Simulation summary

hexagonal LaN in P6₃mc, hexagonal, same cell size and shape as AcN / r2SCAN (remark: without LO-TO splitting) / highest phonon wavenumber at q = 0 (without LO–TO splitting) 392 cm⁻¹
tetragonal GaAlP₂ in P4̄m2, tetragonal, ε_[100] = +1.5%, uniaxial / PBE (remark: without LO-TO splitting) / highest phonon wavenumber at q = 0 (without LO–TO splitting) 423 cm⁻¹